crystal & space group & system & experimental value & functional & remark & result \\
\hline
PbBrI & R-3m & +1% biaxial strain in the (0001) plane & - & PET-OMAD-S+D3(BJ) (machine-learned potential) & - & strain-induced change in total energy 0.435 meV/atom; direction-averaged in-plane stress σ_ip (positive for tension) 0.196 GPa \\
LaScP₂ & P4/mmm, No. 123 & - & - & PET-MAD-S 1.6 (machine-learned potential) & - & C44 41.35 GPa; Poisson's ratio (Voigt–Reuss–Hill average) 0.223; longitudinal sound velocity v_l (polycrystalline) 5.835 km s⁻¹; v_t (polycrystal) 3.483 km s⁻¹; Debye temperature from elastic wave velocities 398.7 K \\
CsKSe & P4₂/mmc, No. 131 & - & - & SG4 & - & directionally averaged hole effective mass (harmonic mean) 1.808 m_0; Hill-averaged shear modulus G_H 5.16 GPa; E_VRH 13.84 GPa; C11 22.32 GPa; C12 12.31 GPa \\
Ba2CuNiO4 & C2/m & -1% biaxial strain in the (001) plane & - & DFT-PBEsol & without LO-TO splitting & maximum zone-center phonon frequency (no LO-TO splitting) 569 1/cm \\
Na₂LiRhCl₆ & R3, No. 146 & - & - & DFT-PBEsol & - & atomic volume 23.6 Å³/atom \\
Al₅P₄As & Imm2, No. 44 & - & - & DFT-PBEsol & - & atomic volume 20.9 Å³/atom \\
V₂Pd₅Pt & I4/mmm, No. 139 & - & - & SevenNet-l3i5 (machine-learned potential) & not the ground state & atomic volume 14.9 Å³/atom \\
RbNaH₂Cl₄ & I422, No. 97 & - & - & rSCAN & - & atomic volume 22.8 Å³/atom \\
hexagonal Pd₂Si & - & - & - & rSCAN & - & electronic DOS in a window of about ±0.2 eV centered on the Fermi energy 0.194 states/eV per atom \\
MgNiCuSn & F-43m & - & - & PBEsol+DMFT & - & maximum dynamically screened moment of a d shell in the paramagnetic state 0.035 Bohr magnetons; largest unscreened (instantaneous) d-shell local moment 0.866 Bohr magnetons; m*/m_band 1.115 \\
HfPt₂S₂Se₄ & Cm, No. 8 & - & - & r²SCAN+D3(BJ) & - & calculated E_g^dir 1.017 eV \\
Zn₆Te₅S & Cm, No. 8 & +2% isotropic strain within the (001) plane & - & M05-2X & - & calculated E_g^dir 3.978 eV \\
MgIn₂Se₂Te₂ & P1, No. 1 & - & - & DFT-r2SCAN & - & directionally averaged hole effective mass (harmonic mean) 0.363 m_0 \\
Na2BaSrAs2 & P-4m2 & - & - & N12 & - & Debye temperature from elastic wave velocities 195.1 K \\
MgCd3S3Se & Cm & - & - & DFT-r2SCAN & - & mean nearest-neighbour (NN) distance of cadmium for a coordination number of 4 2.568 Å \\
InAl₇As₅Sb₃ & R3m, No. 160 & - & - & PET-OMat-S+D3(BJ) (machine-learned potential) & without LO-TO splitting & maximum zone-center phonon frequency (no LO-TO splitting) 372 1/cm \\
Au & - & - & a = 4.079 Å (cubic, 300 K), density 19.3 g/cm³ (pure) & DFT-r2SCAN & - & cell length a 4.124 Å; mass per unit volume 18.65 g/cm³; ⟨d_NN⟩ 2.916 Å; mean nearest-neighbour (NN) distance of gold for a coordination number of 12 2.916 Å \\
NbCu & Pmmn & - & - & PET-MAD-S 1.6 (machine-learned potential) & doubtful: it relaxed to a cell whose proportions differ from the given one's by over 8% & atomic volume 15.2 Å³/atom \\
Ra₂YPO₆ & Fm3̄m, No. 225 & - & - & BEEF-vdW & - & calculated E_g^dir 4.168 eV \\
ZnTe & P6422 & - & - & Stillinger-Weber (force field) & doubtful: it relaxed to a cell whose proportions differ from the given one's by over 8% & energy relative to zinc blende 359.9 meV/atom \\
Ca₂CrO₄ & I4/mmm, No. 139 & - & - & DFT-r2SCAN & - & magnetic moment per atom 0.29 μ_B/atom \\
HfPt₂Se₄Te₂ & P3̄m1, No. 164 & constrained to the TiPt₂Se₄Te₂ lattice & - & rVV10 & without LO-TO splitting & maximum zone-center phonon frequency (no LO-TO splitting) 204 1/cm \\
Mg₂LaZn₂ & I4/mmm, No. 139 & -3% isotropic strain within the (110) plane & - & DFT-HSE06 & - & calculated E_g 0.00 eV \\
Fr₂Na₃ICl₄ & Cm, No. 8 & - & - & DFT-HSE06 & - & electron band mass 0.36 m_0 \\
PtPdAgIn & Pmmm, No. 47 & - & - & SCAN & - & electronic DOS in a window of about ±0.2 eV centered on the Fermi energy 0.220 states/eV per atom; average v_F 6.256 10⁵ m/s \\
SrZn₂CdGa & I4mm, No. 107 & - & - & HSEsol & - & calculated E_g 0.00 eV \\
In₃Ga₂P₃Sb₂ & R3m, No. 160 & +1% uniaxial strain parallel to [11̄00] & - & DFT-PBEsol & - & strain-induced change in total energy 0.628 meV/atom; uniaxial stress (tension positive) 0.759 GPa \\
BaCaHg₂Al₂ & P3̄m1, No. 164 & - & - & DFT-PBEsol & - & C33 68.50 GPa; C44 24.08 GPa; Poisson's ratio (Voigt–Reuss–Hill average) 0.222; longitudinal sound velocity v_l (polycrystalline) 3.665 km s⁻¹; v_t (polycrystal) 2.191 km s⁻¹; Debye temperature from elastic wave velocities 243.6 K \\
Cs2Rb2BeAsP & R3m & +1.5% biaxial strain in the (0001) plane & - & r²SCAN+D3(BJ)-ATM & - & strain-induced change in total energy 1.837 meV/atom; direction-averaged in-plane stress σ_ip (positive for tension) 0.487 GPa \\
Mg2SiO4 & Cmc21 & - & Mg2SiO4 (forsterite, Pnma): optical gap 7.5 eV (single crystal, onset of absorption, possibly excitonic, band gap may be higher, optical transmission) & HSE12 & - & calculated E_g^dir 7.321 eV \\
CoCu₅ & P4/mmm, No. 123 & +2.25% uniaxial strain parallel to [001] & - & MEAM (force field) & - & atomic volume 11.8 Å³/atom \\
Ti5Zn & P4/mmm & - & - & PET-OMAD-S (machine-learned potential) & doubtful: it relaxed to a cell whose proportions differ from the given one's by over 8% & wavenumber of the lowest-lying optical phonon at the Brillouin zone centre (negative if imaginary) 83.80 1/cm \\